Relaxed structures from a DFT study of Cl substituting for Al at the coincidence interface of NiAl(110) with N-terminated wurtzite AlN(000-1)

They can include metastable forms and reference structures, such as a clean host or a free molecule. Learned potentials proposed many of the starting structures, and made any amorphous part.

A periodic cell (Al97ClN44Ni54), relaxed in r2SCAN with the first 38 atoms held:
196
Lattice="0 8.0993 0 -11.4542 0 0 0.2327 -0.3445 24.4566" pbc="T T T"
N -10.831 3.317 20.547
N -6.683 7.758 20.545
N -9.78 0.406 20.621
N -1.451 1.138 20.65
N -4.585 1.871 20.622
N -7.696 2.583 20.568
N -2.509 4.079 20.589
N -5.62 4.825 20.615
N -8.712 5.543 20.612
N -0.382 6.274 20.596
N -3.549 7.023 20.559
Al -2.155 5.847 21.09
Al -3.206 0.655 21.216
Al -6.334 1.389 21.159
Al -9.443 2.183 21.192
Al -1.115 2.923 21.241
Al -10.458 5.036 21.162
Al -5.301 6.611 21.161
Al -0.059 -0.08 21.291
Al -4.247 3.633 21.283
Al -7.349 4.309 21.256
Al -8.4 7.311 21.261
Ni -6.362 7.704 23.45
Ni -9.267 3.592 23.529
Ni -3.523 7.71 23.565
Al -10.706 1.596 23.739
Al -7.821 1.606 23.709
Al -4.938 1.633 23.685
Al -2.098 1.623 23.724
Ni -6.432 3.643 23.675
Ni -0.684 3.629 23.657
Ni -3.584 3.658 23.727
Al -7.819 5.661 23.746
Ni -9.199 7.661 23.707
Ni -0.631 7.693 23.741
Al -10.674 5.668 23.791
Al -4.978 5.652 23.759
Al -2.094 5.662 23.805
Al -10.91 3.978 1.217
Al -8.076 3.978 1.219
Al -2.336 3.992 1.25
Al -8.025 8.036 1.224
Al -5.211 8.049 1.18
Al -2.358 8.044 1.234
Ni -9.479 1.935 1.268
Ni -6.623 1.982 1.269
Ni -3.78 1.985 1.298
Ni -0.912 1.957 1.294
Al -5.214 3.993 1.26
Ni -9.462 6.011 1.321
Ni -6.638 6.001 1.328
Ni -3.794 6.023 1.295
Ni -0.889 6.014 1.298
Al -10.909 8.033 1.27
Ni -9.499 3.991 3.241
Ni -3.773 -0.046 3.252
Al -10.938 1.97 3.282
Al -8.065 1.967 3.277
Al -5.193 1.974 3.276
Al -2.339 1.973 3.293
Ni -6.637 4 3.293
Ni -3.763 4 3.301
Ni -0.906 3.993 3.255
Al -10.932 6.017 3.311
Al -8.066 6.025 3.321
Al -5.197 6.027 3.304
Al -2.336 6.024 3.301
Ni -9.494 8.04 3.3
Ni -0.919 8.042 3.291
Ni -6.619 8.051 3.253
Al -10.95 -0.039 5.312
Al -8.054 -0.048 5.297
Al -5.183 -0.047 5.298
Al -2.354 -0.041 5.321
Ni -9.531 1.97 5.265
Ni -6.602 1.978 5.25
Ni -3.761 1.991 5.307
Ni -0.933 1.986 5.32
Al -10.946 4.01 5.293
Al -8.08 4.009 5.277
Al -5.195 4.007 5.307
Al -2.337 4.012 5.325
Ni -9.528 6.047 5.345
Ni -6.613 6.015 5.321
Ni -3.76 6.024 5.315
Ni -0.919 6.042 5.349
Al -8.048 1.991 7.194
Ni -9.542 -0.041 7.313
Ni -6.586 -0.047 7.306
Ni -0.911 -0.029 7.338
Al -10.977 2.049 7.337
Al -5.194 2 7.325
Ni -9.47 4.023 7.254
Ni -6.642 4.034 7.298
Ni -0.965 4.036 7.333
Al -8.064 6.061 7.315
Ni -3.766 -0.019 7.366
Al -2.363 1.99 7.39
Ni -3.803 4.024 7.354
Al -10.927 5.97 7.408
Al -5.195 6.053 7.36
Al -2.361 6.05 7.379
Ni -9.397 1.959 9.092
Ni -6.715 2.099 9.216
Al -10.905 -0.068 9.325
Al -8.032 0.085 9.251
Ni -10.861 4.021 9.319
Al -2.423 4.005 9.349
Al -8.188 4.061 9.333
Al -2.277 -0.068 9.38
Al -5.251 0.018 9.379
Ni -0.996 1.93 9.442
Al -5.309 4.072 9.35
Ni -0.891 5.98 9.426
Ni -6.693 6.14 9.387
Ni -9.421 6.161 9.417
Ni -3.864 1.995 9.485
Ni -3.801 6.076 9.469
Cl -10.636 2.337 10.869
Ni -3.673 -0.017 11.22
Ni -1.039 3.818 11.185
Al -5.784 1.979 11.33
Ni -4.016 3.898 11.305
Ni -6.833 4.365 11.265
Al -10.785 5.589 11.284
Al -8.078 6.508 11.325
Ni -0.675 7.773 11.311
Al -2.294 5.909 11.42
Al -5.211 6.163 11.375
Al -2.51 2.005 11.618
N -8.351 7.231 13.045
N -3.155 0.768 13.118
N -6.243 1.451 13.093
N -1.215 2.882 13.08
N -10.509 5.14 13.123
N -0.079 -0.06 13.16
N -7.334 4.371 13.179
N -5.267 6.583 13.219
N -4.217 3.647 13.268
N -2.172 5.882 13.307
N -9.431 2.16 13.43
Al -9.764 0.393 13.638
Al -7.7 2.617 13.692
Al -10.824 3.328 13.664
Al -6.644 7.793 13.686
Al -1.371 1.116 13.795
Al -4.552 1.906 13.814
Al -2.5 4.113 13.795
Al -5.615 4.804 13.783
Al -8.735 5.496 13.761
Al -0.409 6.326 13.799
Al -3.53 7.094 13.766
N -9.773 0.321 15.596
N -7.632 2.601 15.633
N -10.867 3.364 15.606
N -8.735 5.521 15.639
N -6.662 7.767 15.598
N -1.433 1.133 15.662
N -4.554 1.86 15.679
N -2.488 4.078 15.686
N -5.603 4.819 15.672
N -0.404 6.284 15.682
N -3.531 7.057 15.663
Al -9.434 2.134 16.032
Al -0.04 -0.06 16.237
Al -6.314 1.412 16.224
Al -1.109 2.899 16.24
Al -4.236 3.633 16.244
Al -7.347 4.344 16.225
Al -10.485 5.086 16.226
Al -2.153 5.844 16.23
Al -5.285 6.584 16.206
Al -8.405 7.292 16.203
Al -3.175 0.695 16.262
N -9.447 2.163 18.034
N -0.073 -0.026 18.136
N -3.189 0.718 18.148
N -6.314 1.432 18.118
N -1.122 2.907 18.128
N -4.248 3.649 18.135
N -7.361 4.383 18.123
N -10.475 5.116 18.125
N -2.156 5.862 18.135
N -5.289 6.596 18.106
N -8.41 7.322 18.103
Al -7.717 2.616 18.649
Al -10.812 3.339 18.648
Al -9.776 0.43 18.691
Al -1.441 1.159 18.738
Al -4.581 1.897 18.713
Al -2.501 4.092 18.693
Al -5.624 4.836 18.706
Al -8.727 5.57 18.703
Al -0.392 6.31 18.69
Al -3.545 7.052 18.668
Al -6.673 7.777 18.662

A periodic cell (Al97ClN44Ni54), relaxed in r2SCAN with the first 38 atoms held:
196
Lattice="0 8.0993 0 -11.4542 0 0 0.2327 -0.3445 24.4566" pbc="T T T"
N -10.831 3.317 20.547
N -6.683 7.758 20.545
N -9.78 0.406 20.621
N -1.451 1.138 20.65
N -4.585 1.871 20.622
N -7.696 2.583 20.568
N -2.509 4.079 20.589
N -5.62 4.825 20.615
N -8.712 5.543 20.612
N -0.382 6.274 20.596
N -3.549 7.023 20.559
Al -2.155 5.847 21.09
Al -3.206 0.655 21.216
Al -6.334 1.389 21.159
Al -9.443 2.183 21.192
Al -1.115 2.923 21.241
Al -10.458 5.036 21.162
Al -5.301 6.611 21.161
Al -0.059 -0.08 21.291
Al -4.247 3.633 21.283
Al -7.349 4.309 21.256
Al -8.4 7.311 21.261
Ni -6.362 7.704 23.45
Ni -9.267 3.592 23.529
Ni -3.523 7.71 23.565
Al -10.706 1.596 23.739
Al -7.821 1.606 23.709
Al -4.938 1.633 23.685
Al -2.098 1.623 23.724
Ni -6.432 3.643 23.675
Ni -0.684 3.629 23.657
Ni -3.584 3.658 23.727
Al -7.819 5.661 23.746
Ni -9.199 7.661 23.707
Ni -0.631 7.693 23.741
Al -10.674 5.668 23.791
Al -4.978 5.652 23.759
Al -2.094 5.662 23.805
Al -10.905 3.965 1.223
Al -8.07 3.965 1.227
Al -8.015 8.021 1.221
Al -5.204 8.035 1.181
Al -2.355 8.03 1.228
Ni -9.471 1.921 1.268
Ni -0.906 1.943 1.292
Ni -6.617 1.968 1.263
Ni -3.776 1.973 1.293
Al -5.208 3.978 1.266
Al -2.328 3.979 1.257
Ni -9.455 5.995 1.321
Ni -6.628 5.983 1.332
Ni -3.789 6.007 1.302
Ni -0.886 6.001 1.3
Al -10.902 8.017 1.262
Ni -6.605 8.01 3.249
Ni -3.758 8.015 3.249
Al -10.927 1.936 3.272
Al -8.05 1.933 3.274
Al -5.183 1.937 3.274
Al -2.326 1.94 3.283
Ni -9.488 3.955 3.263
Ni -6.623 3.964 3.307
Ni -3.753 3.961 3.315
Ni -0.893 3.957 3.282
Al -10.922 5.978 3.309
Al -8.053 5.982 3.325
Al -5.181 5.987 3.317
Al -2.324 5.983 3.308
Ni -9.482 8.006 3.279
Ni -0.911 8.009 3.264
Ni -9.525 1.911 5.247
Ni -6.59 1.916 5.247
Ni -3.723 1.929 5.282
Ni -0.912 1.93 5.299
Al -5.177 3.95 5.33
Al -10.917 3.951 5.336
Al -8.075 3.953 5.307
Ni -9.52 5.986 5.337
Ni -6.601 5.961 5.334
Ni -3.729 5.961 5.336
Al -10.946 7.999 5.284
Al -8.045 7.989 5.28
Al -5.155 7.992 5.289
Al -2.323 7.994 5.313
Al -2.312 3.953 5.354
Ni -0.896 5.973 5.353
Al -8.06 1.934 7.173
Al -5.15 1.92 7.271
Al -10.952 1.951 7.323
Ni -6.618 3.938 7.304
Al -8.058 5.926 7.319
Ni -9.55 7.988 7.256
Ni -6.576 7.968 7.27
Ni -0.873 7.99 7.335
Al -2.329 1.913 7.38
Ni -9.477 3.932 7.362
Ni -0.915 3.934 7.405
Ni -3.763 3.951 7.398
Al -10.911 5.906 7.42
Al -5.171 5.966 7.361
Al -2.306 5.96 7.413
Ni -3.708 7.99 7.357
Al -8.07 -0.081 9.111
Ni -9.463 1.88 9.133
Ni -6.625 1.858 9.1
Al -5.216 -0.105 9.322
Ni -6.691 6.073 9.335
Ni -0.859 1.847 9.416
Ni -3.874 1.933 9.418
Ni -10.904 3.856 9.38
Al -2.363 3.915 9.406
Al -5.329 4.016 9.36
Ni -9.411 5.96 9.4
Al -10.81 7.955 9.374
Al -2.231 7.966 9.366
Ni -0.793 5.914 9.517
Ni -3.757 5.994 9.483
Cl -7.976 2.705 10.643
Ni -3.683 -0.093 11.189
Ni -0.672 -0.016 11.291
Al -5.566 1.803 11.274
Al -10.553 2.045 11.287
Ni -0.965 3.611 11.274
Ni -4.006 3.795 11.299
Ni -6.939 4.606 11.282
Al -10.698 5.304 11.297
Al -8.138 6.603 11.303
Al -2.253 5.88 11.413
Al -5.218 6.13 11.382
Al -2.466 1.863 11.476
N -6.252 1.471 13.036
N -9.604 2.156 13.024
N -3.17 0.776 13.107
N -8.375 7.303 13.051
N -0.11 -0.039 13.193
N -1.181 2.925 13.205
N -7.379 4.395 13.212
N -10.501 5.175 13.182
N -5.268 6.596 13.228
N -4.232 3.677 13.278
N -2.169 5.887 13.293
Al -9.808 0.389 13.646
Al -7.763 2.62 13.567
Al -10.876 3.398 13.731
Al -6.639 7.816 13.668
Al -1.407 1.146 13.808
Al -4.557 1.937 13.795
Al -2.516 4.127 13.794
Al -5.642 4.812 13.77
Al -8.734 5.556 13.765
Al -0.426 6.343 13.792
Al -3.531 7.1 13.756
N -7.721 2.593 15.533
N -9.78 0.391 15.572
N -10.827 3.357 15.629
N -8.747 5.563 15.643
N -6.673 7.785 15.581
N -1.455 1.146 15.676
N -4.578 1.875 15.665
N -2.494 4.096 15.695
N -5.624 4.822 15.668
N -0.407 6.298 15.682
N -3.538 7.064 15.659
Al -0.059 -0.04 16.229
Al -6.344 1.434 16.187
Al -9.446 2.146 16.169
Al -1.119 2.91 16.237
Al -4.247 3.646 16.237
Al -7.373 4.349 16.181
Al -10.483 5.11 16.232
Al -2.161 5.859 16.236
Al -5.297 6.59 16.194
Al -8.409 7.324 16.195
Al -3.199 0.705 16.261
N -0.073 -0.016 18.128
N -3.202 0.727 18.146
N -6.332 1.45 18.089
N -9.448 2.168 18.076
N -1.124 2.916 18.125
N -4.256 3.657 18.13
N -7.374 4.378 18.094
N -10.48 5.123 18.125
N -2.161 5.873 18.137
N -5.301 6.605 18.097
N -8.42 7.336 18.094
Al -9.784 0.425 18.713
Al -1.45 1.166 18.738
Al -4.592 1.907 18.71
Al -7.712 2.627 18.671
Al -10.827 3.355 18.666
Al -2.509 4.101 18.694
Al -5.634 4.843 18.698
Al -8.729 5.576 18.699
Al -0.399 6.319 18.693
Al -3.555 7.059 18.669
Al -6.679 7.79 18.658

A slab (Al97ClN44Ni54, net moment 6.8 μB), relaxed in r2SCAN with the first 38 atoms held:
196
Lattice="0 8.0993 0 -11.4542 0 0 0 0 35.66" pbc="T T F"
N -9.78 0.406 13.835
N -4.585 1.871 13.835
N -7.696 2.583 13.781
N -10.831 3.317 13.76
N -2.509 4.079 13.802
N -5.62 4.825 13.829
N -8.712 5.543 13.826
N -0.382 6.274 13.809
N -3.549 7.023 13.772
N -6.683 7.758 13.758
N -1.451 1.138 13.863
Al -2.155 5.847 14.304
Al -3.206 0.655 14.429
Al -6.334 1.389 14.372
Al -9.443 2.183 14.405
Al -10.458 5.036 14.375
Al -5.301 6.611 14.374
Al -1.115 2.923 14.454
Al -4.247 3.633 14.496
Al -7.349 4.309 14.469
Al -8.4 7.311 14.474
Al -0.059 8.02 14.504
Ni -9.267 3.592 16.743
Ni -6.362 7.704 16.664
Ni -3.523 7.71 16.779
Al -7.821 1.606 16.923
Al -4.938 1.633 16.898
Al -2.098 1.623 16.938
Ni -6.432 3.643 16.889
Ni -0.684 3.629 16.87
Ni -3.584 3.658 16.941
Ni -9.199 7.661 16.92
Al -10.706 1.596 16.952
Al -10.674 5.668 17.004
Al -7.819 5.661 16.959
Al -4.978 5.652 16.973
Al -2.094 5.662 17.019
Ni -0.631 7.693 16.954
N -6.326 1.444 6.546
N -4.243 3.665 6.54
N -10.492 5.133 6.516
N -0.078 8.073 6.501
N -3.202 0.723 6.624
N -9.449 2.194 6.63
N -1.124 2.918 6.631
N -7.367 4.394 6.619
N -2.156 5.873 6.639
N -5.283 6.606 6.552
N -8.406 7.347 6.627
Al -9.85 0.407 6.949
Al -1.403 1.105 6.948
Al -4.622 1.937 6.921
Al -5.57 4.859 6.919
Al -0.35 6.331 6.904
Al -6.606 7.797 6.928
Al -7.655 2.588 6.962
Al -10.818 3.434 6.965
Al -2.547 4.088 6.973
Al -8.801 5.559 6.953
Al -3.589 7.039 6.976
N -9.772 0.4 8.893
N -1.465 1.147 8.892
N -4.56 1.859 8.894
N -7.714 2.622 8.902
N -10.828 3.327 8.91
N -2.482 4.088 8.911
N -5.63 4.804 8.892
N -8.729 5.556 8.896
N -0.418 6.29 8.902
N -3.518 7.028 8.92
N -6.676 7.759 8.903
Al -3.197 0.696 9.441
Al -6.317 1.422 9.38
Al -9.447 2.153 9.433
Al -1.122 2.893 9.439
Al -4.247 3.627 9.395
Al -7.361 4.376 9.435
Al -10.489 5.109 9.389
Al -2.142 5.844 9.442
Al -5.292 6.57 9.38
Al -8.406 7.315 9.431
Al -0.08 8.052 9.394
N -6.322 1.446 11.326
N -9.449 2.172 11.346
N -4.25 3.654 11.337
N -10.48 5.123 11.338
N -5.29 6.594 11.326
N -8.425 7.332 11.349
N -0.082 8.081 11.344
N -3.198 0.718 11.366
N -1.13 2.912 11.353
N -7.366 4.388 11.355
N -2.156 5.861 11.37
Al -6.671 7.782 11.837
Al -9.792 0.419 11.903
Al -1.453 1.159 11.92
Al -4.584 1.901 11.886
Al -7.701 2.623 11.862
Al -10.831 3.36 11.854
Al -2.51 4.093 11.883
Al -5.62 4.839 11.889
Al -8.735 5.574 11.894
Al -0.396 6.315 11.871
Al -3.549 7.052 11.851
Al -10.672 3.626 18.892
Al -7.841 3.625 18.889
Al -4.979 3.639 18.931
Al -2.097 3.64 18.927
Al -10.67 7.684 18.94
Al -7.79 7.686 18.892
Al -4.976 7.698 18.853
Al -2.121 7.695 18.912
Ni -9.241 1.584 18.953
Ni -6.389 1.628 18.952
Ni -3.548 1.632 18.978
Ni -0.672 1.607 18.978
Ni -6.403 5.646 19
Ni -9.224 5.658 18.989
Ni -3.56 5.671 18.976
Ni -0.652 5.664 18.974
Ni -9.25 3.634 20.924
Ni -0.656 3.637 20.939
Ni -6.389 7.687 20.924
Ni -3.546 7.694 20.932
Al -10.678 1.612 20.968
Al -7.826 1.609 20.969
Al -4.972 1.613 20.968
Al -2.097 1.614 20.978
Ni -6.407 3.637 20.965
Ni -3.535 3.639 20.97
Al -10.681 5.661 20.979
Al -7.826 5.663 20.992
Al -4.965 5.665 20.983
Al -2.099 5.665 20.978
Ni -9.24 7.684 20.973
Ni -0.668 7.69 20.96
Ni -9.258 1.605 22.999
Ni -6.403 1.624 22.979
Ni -3.545 1.617 22.975
Ni -0.638 1.604 22.993
Al -10.674 3.638 22.988
Al -7.847 3.636 22.986
Al -4.981 3.637 22.989
Al -2.069 3.638 22.985
Ni -9.261 5.675 23.005
Ni -6.397 5.65 22.993
Ni -3.535 5.654 22.997
Ni -0.651 5.674 22.997
Al -10.675 7.688 22.997
Al -7.814 7.689 22.998
Al -4.979 7.687 22.985
Al -2.104 7.686 22.985
Al -2.114 1.604 24.944
Al -7.82 1.605 25.002
Al -4.994 1.61 25.011
Ni -9.23 3.64 25.039
Ni -6.45 3.637 25.031
Ni -3.54 3.641 24.963
Ni -0.612 3.626 25.043
Al -10.688 5.63 25.042
Al -7.817 5.666 24.999
Al -4.993 5.663 25.019
Al -2.076 5.667 24.991
Ni -3.576 7.68 25.012
Ni -0.612 7.691 25.021
Al -10.657 1.64 25.06
Ni -9.25 7.681 25.051
Ni -6.411 7.686 25.066
Ni -0.748 1.612 26.925
Al -4.934 3.637 26.946
Al -2.116 3.651 26.928
Ni -9.242 5.681 26.93
Ni -9.2 1.563 26.992
Ni -6.453 1.646 27.037
Ni -3.521 1.587 26.958
Ni -6.459 5.626 27.038
Ni -3.522 5.693 26.965
Al -2.098 7.68 26.952
Ni -10.589 3.616 27.142
Ni -0.635 5.675 27.07
Al -10.623 7.683 27.127
Al -5.048 7.689 27.112
Al -7.969 3.641 27.235
Al -7.826 7.669 27.154
Al -10.794 1.807 28.808
Ni -6.146 3.643 28.835
Ni -0.887 3.64 28.845
Ni -3.486 3.651 28.897
Al -10.589 5.33 28.939
Ni -3.471 7.694 28.887
Ni -0.793 7.754 28.869
Al -4.918 1.612 29.019
Al -4.921 5.679 29.018
Al -2.128 5.689 29.136
Al -2.151 1.619 29.167
Cl -9.716 5.74 30.833

A slab (Al97ClN44Ni54, net moment 6.8 μB), relaxed in r2SCAN with the first 38 atoms held:
196
Lattice="0 8.0993 0 -11.4542 0 0 0 0 35.66" pbc="T T F"
N -9.78 0.406 13.835
N -4.585 1.871 13.835
N -7.696 2.583 13.781
N -10.831 3.317 13.76
N -2.509 4.079 13.802
N -5.62 4.825 13.829
N -8.712 5.543 13.826
N -0.382 6.274 13.809
N -3.549 7.023 13.772
N -6.683 7.758 13.758
N -1.451 1.138 13.863
Al -2.155 5.847 14.304
Al -3.206 0.655 14.429
Al -6.334 1.389 14.372
Al -9.443 2.183 14.405
Al -10.458 5.036 14.375
Al -5.301 6.611 14.374
Al -1.115 2.923 14.454
Al -4.247 3.633 14.496
Al -7.349 4.309 14.469
Al -8.4 7.311 14.474
Al -0.059 8.02 14.504
Ni -9.267 3.592 16.743
Ni -6.362 7.704 16.664
Ni -3.523 7.71 16.779
Al -7.821 1.606 16.923
Al -4.938 1.633 16.898
Al -2.098 1.623 16.938
Ni -6.432 3.643 16.889
Ni -0.684 3.629 16.87
Ni -3.584 3.658 16.941
Ni -9.199 7.661 16.92
Al -10.706 1.596 16.952
Al -10.674 5.668 17.004
Al -7.819 5.661 16.959
Al -4.978 5.652 16.973
Al -2.094 5.662 17.019
Ni -0.631 7.693 16.954
N -6.326 1.444 6.546
N -4.243 3.665 6.541
N -10.491 5.133 6.515
N -0.078 8.073 6.501
N -3.202 0.723 6.624
N -9.449 2.194 6.63
N -1.124 2.918 6.631
N -7.367 4.394 6.619
N -2.156 5.873 6.639
N -5.283 6.605 6.553
N -8.406 7.347 6.626
Al -9.85 0.407 6.948
Al -1.403 1.105 6.947
Al -4.621 1.937 6.921
Al -5.57 4.858 6.919
Al -0.35 6.331 6.904
Al -6.606 7.796 6.928
Al -7.655 2.588 6.962
Al -10.818 3.434 6.965
Al -2.547 4.087 6.974
Al -8.801 5.559 6.953
Al -3.589 7.039 6.977
N -9.772 0.4 8.892
N -1.465 1.147 8.892
N -4.56 1.859 8.895
N -7.714 2.622 8.902
N -10.828 3.327 8.91
N -2.482 4.087 8.912
N -5.63 4.804 8.892
N -8.729 5.556 8.896
N -0.418 6.29 8.902
N -3.518 7.028 8.92
N -6.675 7.759 8.904
Al -3.197 0.696 9.441
Al -6.317 1.422 9.38
Al -9.447 2.153 9.433
Al -1.122 2.893 9.439
Al -4.247 3.627 9.395
Al -7.361 4.376 9.434
Al -10.489 5.109 9.389
Al -2.142 5.844 9.442
Al -5.292 6.57 9.38
Al -8.406 7.314 9.431
Al -0.08 8.052 9.394
N -6.322 1.446 11.326
N -9.449 2.172 11.346
N -4.25 3.654 11.337
N -10.48 5.123 11.338
N -5.29 6.594 11.326
N -8.425 7.333 11.349
N -0.082 8.081 11.344
N -3.198 0.718 11.366
N -1.13 2.911 11.353
N -7.366 4.388 11.355
N -2.156 5.861 11.37
Al -6.671 7.782 11.837
Al -9.792 0.419 11.903
Al -1.453 1.159 11.92
Al -4.584 1.901 11.886
Al -7.701 2.623 11.862
Al -10.831 3.36 11.855
Al -2.51 4.093 11.883
Al -5.62 4.838 11.889
Al -8.735 5.574 11.894
Al -0.396 6.315 11.871
Al -3.549 7.052 11.851
Al -4.974 7.699 18.848
Ni -6.388 1.628 18.95
Al -10.67 3.627 18.896
Al -7.84 3.626 18.893
Al -4.98 3.639 18.934
Al -2.097 3.64 18.93
Al -10.671 7.684 18.938
Al -7.789 7.686 18.887
Al -2.12 7.696 18.912
Ni -9.24 1.584 18.951
Ni -3.547 1.633 18.979
Ni -0.672 1.609 18.979
Ni -6.402 5.646 18.998
Ni -9.223 5.658 18.99
Ni -3.56 5.67 18.972
Ni -0.652 5.664 18.975
Ni -9.244 3.634 20.937
Ni -0.654 3.637 20.944
Ni -6.387 7.689 20.908
Ni -3.548 7.693 20.927
Al -10.677 1.614 20.967
Al -7.822 1.61 20.966
Al -4.971 1.615 20.968
Al -2.1 1.616 20.979
Ni -6.407 3.637 20.979
Ni -3.538 3.641 20.975
Al -10.677 5.659 20.978
Al -7.823 5.662 20.992
Al -4.968 5.665 20.98
Al -2.099 5.665 20.978
Ni -9.238 7.686 20.958
Ni -0.665 7.689 20.959
Ni -9.25 1.603 22.99
Ni -6.397 1.624 22.978
Ni -3.549 1.622 22.985
Ni -0.642 1.609 22.991
Al -10.663 3.639 22.998
Al -7.841 3.637 23.007
Al -4.986 3.638 23.006
Al -2.078 3.64 22.991
Ni -9.252 5.678 23.009
Ni -6.396 5.652 22.999
Ni -3.548 5.653 22.985
Ni -0.643 5.67 22.993
Al -10.672 7.689 22.986
Al -7.809 7.69 22.982
Al -4.977 7.688 22.976
Al -2.109 7.687 22.977
Al -2.109 1.609 24.948
Al -2.109 5.67 24.95
Al -10.662 1.647 25.03
Al -7.808 1.603 24.995
Al -4.998 1.62 25.02
Ni -3.561 3.637 24.997
Ni -0.616 3.637 25.037
Al -10.666 5.63 25.038
Al -7.809 5.676 25.007
Al -4.994 5.66 25.026
Ni -9.24 7.687 25.031
Ni -6.399 7.688 25.034
Ni -3.585 7.691 25.012
Ni -0.621 7.69 25
Ni -9.2 3.64 25.087
Ni -6.457 3.641 25.081
Ni -9.204 1.595 26.938
Ni -0.716 1.613 26.922
Al -2.11 3.64 26.942
Ni -9.205 5.687 26.946
Ni -0.719 5.668 26.928
Al -2.083 7.691 26.947
Ni -3.517 1.585 26.958
Ni -6.455 1.657 27.03
Al -4.972 3.64 27.011
Ni -6.452 5.624 27.037
Ni -3.514 5.697 26.959
Ni -10.603 3.641 27.124
Al -10.603 7.691 27.094
Al -5.054 7.69 27.112
Al -7.822 7.691 27.159
Al -8.022 3.641 27.536
Al -10.739 1.802 28.804
Al -10.738 5.479 28.808
Ni -3.481 3.64 28.907
Ni -0.86 3.641 28.866
Ni -3.437 7.691 28.878
Ni -0.711 7.693 28.863
Al -4.872 1.58 29.025
Al -4.869 5.702 29.026
Al -2.095 1.597 29.143
Ni -6.048 3.641 29.07
Al -2.094 5.685 29.144
Cl -8.021 3.639 30.032
